Crystal; Space group; System; Method; Zero-phonon line energy E_ZPL for capture of an electron by the defect with charge -1 [eV]; Lattice relaxation energy for electron capture by the -1 charge state [eV]; Mean phonon energy ħω for electron capture at q = -1 [meV]; Huang–Rhys factor (lower bound) for electron capture in the -1 charge state; Classical energy barrier to non-radiative electron capture by the defect in charge state -1 [eV]; 300 K emission peak width (FWHM) for capture of a CBM electron by the -1 charge state [eV]
YAG (yttrium aluminium garnet); Ia-3d, #230; silver on the yttrium site; r2SCAN with HSE06 band edges; 3.16; 1.09; 63; 17.3; 0.98; 0.67